First-principles data

Within r2SCAN+rVV10, the (10-17) surface of SrCaSe2 in R-3m (ending in half a plane of Ca over Se) is found to have a calculated gap at face of 2.50 eV. Within r²SCAN, the neutral As vacancy in Ca2BiO2(AsO4) in Cmc2_1, #36 (As-rich) is found to have a defect formation energy of 8.85 eV. Within r2SCAN+U, the (21-34) surface of CaVO2 in R-3m (ending in CaVO2 over CaVO2) is found to have a moment within spheres of topmost atoms (V) of 1.99 μB. 3R-WS2 in R3m, #160 was studied in r2SCAN+rVV10, where its cohesive energy with spin-orbit coupling equals 5.60 eV/atom. Experimentally, WS2 (P63/mmc) has a cohesive energy of 5.71 eV per atom (heats of formation). Within r²SCAN, the neutral Ru vacancy in YRu4Sn6 in I-42m, #121 (Ru-rich) is found to have a defect formation energy of 0.60 eV. Within r2SCAN+rVV10 with HSE06 band edges, the Te vacancy in BaAgTeF in P4/nmm, #129 is found to have a transition level above valence band (+2/+1) of 0.29 eV, a transition level below conduction band (+2/+1) of 2.23 eV, a transition level above valence band (+1/0) of 0.37 eV, a transition level below conduction band (+1/0) of 2.15 eV, a transition level above valence band (0/-1) of 2.09 eV and a transition level below conduction band (0/-1) of 0.43 eV. Within r²SCAN, the (100) face of BeP2O6 in C222_1, #20 (top layer a half-occupied layer of O, then a half-occupied layer of P, 2 O, a half-occupied layer of O and Be2P, from the bulk band edges) is found to have an ionization energy of 8.96 eV. O-site Cl in ordered Hf0.75Ti0.25O2 in P-1, #2 (2i position, fractional coordinates 0.43, 0.66, 0.92) was studied in r2SCAN with HSE06 band edges (remark: further charges may be stable), where its unpaired electrons (charge +1) equals 0.00 and its unpaired electrons (charge 0) equals 1. Within HSE06, the (101) face of ordered Zr0.75Ti0.25O2 in I-42m, #121 (top layer O, then Zr, from the bulk band edges) is found to have an electron affinity of 2.21 eV. Within HSE06, the H interstitial in LSO (Lu2SiO5) is found to have a transition level above valence band (+1/-1) of 4.12 eV and a transition level below conduction band (+1/-1) of 2.13 eV. The (001) face of Zr3ZnIn2 in P4/mmm, #123 (top layer Zr, then Zn) was studied in r²SCAN, where its work function equals 4.01 eV. A Nb-on-Pd antisite defect in Nb2Pd3Se8 in Pbam, #55 (4g site at (0.14, 0.28, 0), under growth conditions most favorable to the defect) was studied in r2SCAN with HSE06 band edges, where its formation energy with Fermi level at valence band top (charge +2) equals 0.08 eV, its formation energy with Fermi level at valence band top (charge +1) equals 0.16 eV, its formation energy with Fermi level at valence band top (charge 0) equals 1.07 eV and its formation energy with Fermi level at valence band top (charge -1) equals 2.35 eV.